HSE06 on r2SCAN geometries (VASP) gives Sn substituting for Si at the I3-type (T2) stacking fault on the (0001) plane of hexagonal Si (elemental silicon) (P6_3/mmc) (charge state 0, relative to its bulk site) (remark: not checked against measurements) an E_seg (hexagonal stacking, 1.2 Å from the fault midplane) of 0.010 eV and a relative energy of the site with local cubic stacking at a distance of 2.0 Å from the middle of the fault of 0.047 eV.
ωB97X-D3(BJ) gives gaseous W(CO)3(PH3)⁺ (doublet, cation of: tricarbonyl(phosphine)tungsten) a net atomic charge of tungsten in the Hirshfeld scheme of 0.44 e, a minimum Hirshfeld charge on a single CO ligand of 0.02 e, a highest sum of the C and O Hirshfeld charges within one carbonyl ligand of 0.11 e, a Hirshfeld partial charge on the phosphine ligand of 0.39 e, an integrated spin density on the W atom (Hirshfeld partitioning) of 0.70 and a Hirshfeld spin population per carbonyl ligand (minimum value) of 0.07.
RPBE//rev-vdW-DF2 predicts that breakdown of CH3C(CH)CH already adsorbed on Al/Ir-terminated IrAl(110) into CH3CCH* and CH* (remark: not checked against measurements) has an energy change of the surface reaction, each species adsorbed on its own of 0.28 eV.
PBE0-D3(BJ)//ωB97X-D3(BJ) gives the gas-phase ion-pair dissociation e⁻ + MnO3 → MnO2⁺ + O⁻ + e⁻ (remark: not checked against measurements; the double hybrid and the other functionals disagree; a ground state's spin is unsure) a thermochemical threshold E_th(0 K) of 12.44 eV.
scalar-relativistic LDA predicts that a pair of neutral Mn and Lu atoms in vacuum (lowest-lying state found, measured from the free-atom dissociation limit) (remark: not checked against measurements) has an interaction potential at an internuclear distance of 0.7 Å of 633.3 eV, an interaction potential at an internuclear distance of 0.8 Å of 349.9 eV, an interaction potential at an internuclear distance of 0.9 Å of 197.3 eV, an interaction potential at an internuclear distance of 1 Å of 113.8 eV, an interaction potential at an internuclear distance of 1.1 Å of 66.21 eV and an interaction potential at an internuclear distance of 1.2 Å of 38.13 eV.
dielectric-dependent range-separated hybrid r2SCAN gives Pt substituting for Se in free-standing monolayer 1T-PtSe2 a thermodynamically stable charge state with the Fermi level at mid-gap of 0.00 e and an only stable defect charge of 0.00 e.
B2GP-PLYP-D3(BJ)//ωB97X-D3(BJ) gives the gas-phase dissociative ionization e⁻ + Hf(iPr)Cl3 → Hf(iPr)Cl2 + Cl⁺ + 2 e⁻ (remark: not checked against measurements) a thermochemical threshold E_th(0 K) of 18.42 eV.
ωB97M-V//r2SCAN+rVV10 with a CCSD(T) cluster correction predicts that the etch step (*O)2SiF2 + HF(g) + H2O(g) → (*O)SiF3 + *OH + H2O(g) (HF breaking the Si-O back bond, with H2O as the proton's relay) on hydroxylated α-quartz SiO2(0001) with 9.7 geminal silanols per nm² (in-plane supercell area: 1.44 nm2) (remark: r2SCAN+rVV10 missed its lab check on barriers; a better way to the gas may need less; a higher saddle may lie on the way; a lower path may exist; the saddle covers only a later part of the step) has an overall barrier height with desorption, max(E_j − E_i) for state j after state i of 1.32 eV.
HSE06 on r2SCAN geometries gives the nearest metal to an H on metal at interstitial H (charge -1) in a-InGaZnO4 obtained at a quenching rate of 270 K ps⁻¹ (remark: such values missed their lab check, which had only other elements; a learned potential made the glass; some sites include a lasting rearrangement of the glass; most sites probably have a lower form) a mean abs(C_Q) of ¹¹⁵In over 6 sites where the atom is In of 333 MHz, an unsigned quadrupolar coupling C_Q of the ¹¹⁵In nucleus, lowest value among 6 sites where the species is In of 168 MHz, a largest absolute ¹¹⁵In quadrupole coupling constant C_Q among 6 sites where the atom is In of 507 MHz and a 1σ width of the distribution of indium-115 quadrupolar coupling (C_Q) magnitudes over 6 In sites of 116 MHz.
r2SCAN+rVV10 gives the removal of one surface atom as IrF(g) on initially bare Ir(111), after adsorbing 1.3 F per nm² (0.76 nm² cell) (remark: not checked against measurements; an upper bound) an E_rem, lowest value among the sites found, any ligands sourced from the surface of 8.72 eV.
optB88-vdW//rev-vdW-DF2 predicts that the splitting of surface-bound SiH2Cl2 into surface-bound SiHCl2 and H on the Co/Si-terminated (100) face of CoSi already carrying 20.5 adsorbed cobalt atoms per square nanometer (periodic surface cell of 1.17 square nanometres) (remark: the same calculation in rev-vdW-DF2 missed its lab check on clean surfaces' barriers; the saddle is mainly another motion than the bond's breaking; it binds differently on the clean surface; further bonds break past the saddle) has a transition-state destabilisation relative to the clean surface, both energies referenced to the gas (positive = less stable) of 0.63 eV.
transition-state theory on PBEsol with r2SCAN+rVV10's prefactor predicts that an isolated Cu adatom on Al(110) (remark: the same calculation in r2SCAN+rVV10 missed its lab check on barriers; the adatom is metastable, as it's lower once it enters or rearranges the surface) has a per-path rate constant for hopping in the direction with the second-lowest barrier at 25 °C of 2e-08 s⁻¹, a per-path rate constant for hopping in the direction with the second-lowest barrier at 100 °C of 0.00025 s⁻¹, a per-path rate constant for hopping in the direction with the second-lowest barrier at 250 °C of 11 s⁻¹ and a per-path rate constant for hopping in the direction with the second-lowest barrier at 400 °C of 4300 s⁻¹.
ωB97M-V//ωB97X-D3(BJ) predicts that the reactant complex of the gas-phase reaction HfI4 + cyclo[NHSiH2NHSiH2] → Hf(cyclo[NSiH2NHSiH2])I3 + HI (singlet; second reactant: a molecular model of a silazane ring of two Si; surface modeled: silicon nitride) (remark: not checked against measurements; a structure keeps a stray imaginary mode) has a ΔH(298 K) relative to separated reactants of -91.4 kJ/mol.
RPBE on r2SCAN+rVV10 geometries predicts that one Sb atom on free-standing monolayer h-BN with a six-atom hole (one ring) whose 6 rim atoms each carry one H (remark: the same calculation in r2SCAN+rVV10 missed its lab check; a lower state that displaces an atom of the sheet isn't counted) has a depth of the deepest binding site below the free-atom energy (positive if bound) of -0.11 eV and an energy at the global minimum site vs. adatom on the pristine sheet of 0.00 eV.
r2SCAN meta-GGA predicts that F on O's site in amorphous In-Ga-Zn oxide (In:Ga:Zn = 1:3:6) (at an O site originally bonded to Ga at 1.82 Å, Zn at 1.87 Å, Zn at 1.94 Å) (remark: a learned potential made the glass; not checked against measurements; one site in one model; in a larger cell the conduction band may take its electrons) has a (+/−) transition level below the conduction band of -0.85 eV.
transition-state theory on RPBE//r2SCAN+rVV10 gives the reaction AsH3(g) → AsH2* + H* (dissociative adsorption) at the two atoms of one dimer (bare Si and bare Si) on clean Si(001)-(2×1) with a single substitutional Sn in the top layer, at the nearest equivalent site not directly bonded to the reaction site (2.36 nm² simulation cell) (remark: r2SCAN+rVV10 missed its lab check on barriers) a log rate (base 10, s⁻¹ per free site) with the gas at 1 Torr as the initial state, at 400 °C of 0.7, a log rate (base 10, s⁻¹ per free site) with the gas at 1 Torr as the initial state, at 600 °C of 1.1, a log rate (base 10, s⁻¹ per free site) with the gas at 1 Torr as the initial state, at 800 °C of 1.4 and a log rate (base 10, s⁻¹ per free site) with the gas at 1 Torr as the initial state, at 1000 °C of 1.7.